| compound | system | functional | remark | result |
|---|---|---|---|---|
| α-cristobalite SiO₂(101) with a single-silanol density of 4.9 nm⁻² | reaction O-AlMeCl* + NH2 → O-AlCl(CH2)* + NH3 (hydrogen abstraction by a radical; following O-H* + AlMe2Cl → O-AlMeCl* + CH4; the grafted Al is bonded to one O and one OH of the surface), A_cell = 1.63 nm² | transition-state theory on r2SCAN+rVV10 | not checked against measurements; a lower path may exist; depends by tenths of an eV on whether the radical is hydrogen-bonded; depends on whether the radical takes a hydrogen bond | log10 of the rate of crossing the barrier in s⁻¹ (from the gas at 1 Torr, per free site, 100 °C) 1.3; log10 of the rate of crossing the barrier in s⁻¹ (from the gas at 1 Torr, per free site, 200 °C) 1.7; log10 of the rate of crossing the barrier in s⁻¹ (from the gas at 1 Torr, per free site, 300 °C) 2.0; log10 of the rate of crossing the barrier in s⁻¹ (from the gas at 1 Torr, per free site, 400 °C) 2.2; log10 of the rate constant of crossing the barrier in s⁻¹ (from the adsorbed state, 100 °C) 7.4 |
| Si(111) with a monolayer of Cl (one on each outermost Si atom) | etch step (*Si)3SiCl + H2O(g) → (*Si)3Si(OH) + HCl(g) (H2O replacing Cl), A_cell = 1.15 nm² | transition-state theory on HSE06-D3(BJ)//r2SCAN+rVV10 with a ωB97M-V cluster correction | r2SCAN+rVV10 missed its lab check on barriers | log10 of the rate of crossing the barrier in s⁻¹ (from the gas at 1 Torr, per free site, 25 °C) -16.7; log10 of the rate of crossing the barrier in s⁻¹ (from the gas at 1 Torr, per free site, 250 °C) -8.9; log10 of the rate of crossing the barrier in s⁻¹ (from the gas at 1 Torr, per free site, 600 °C) -4.7 |
| Ge(100)-(2×1), with one H on each dimer atom | reaction Ge-H* + InMe3 → Ge-Me* + InHMe2 (ligand's swap with surface hydrogen), 1.28 nm² cell | transition-state theory on r2SCAN+rVV10 | not checked against measurements | log10 of the rate of crossing the barrier in s⁻¹ (from the gas at 1 Torr, per free site, 100 °C) -9.7; log10 of the rate of crossing the barrier in s⁻¹ (from the gas at 1 Torr, per free site, 200 °C) -7.7; log10 of the rate of crossing the barrier in s⁻¹ (from the gas at 1 Torr, per free site, 300 °C) -6.4; log10 of the rate of crossing the barrier in s⁻¹ (from the gas at 1 Torr, per free site, 400 °C) -5.4; log10 of the rate constant of crossing the barrier in s⁻¹ (from the adsorbed state, 100 °C) -3.9; log10 of the rate constant of crossing the barrier in s⁻¹ (from the adsorbed state, 200 °C) -0.5 |
| adsorbate-free Si₀.₅Ge₀.₅(001)-(2×1) with its in-plane lattice constrained to that of Si (−2.0%) | reaction AsH3(g) → AsH2* + H* (dissociative adsorption; AsH2 goes to the Si atom and H to the Ge atom) at the two atoms of one dimer (bare Si and bare Ge), in-plane supercell area 2.36 nm² | transition-state theory on HSE06-D3(BJ)//r2SCAN+rVV10 | r2SCAN+rVV10 missed its lab check on barriers; one random arrangement of the alloy | log10 of the rate of crossing the barrier in s⁻¹ (from the gas at 1 Torr, per free site, 400 °C) 4.6; log10 of the rate of crossing the barrier in s⁻¹ (from the gas at 1 Torr, per free site, 600 °C) 4.1; log10 of the rate of crossing the barrier in s⁻¹ (from the gas at 1 Torr, per free site, 800 °C) 3.9; log10 of the rate of crossing the barrier in s⁻¹ (from the gas at 1 Torr, per free site, 1000 °C) 3.7; log10 of the rate constant of crossing the barrier in s⁻¹ (from the adsorbed state, 400 °C) 7.1; log10 of the rate constant of crossing the barrier in s⁻¹ (from the adsorbed state, 600 °C) 8.3 |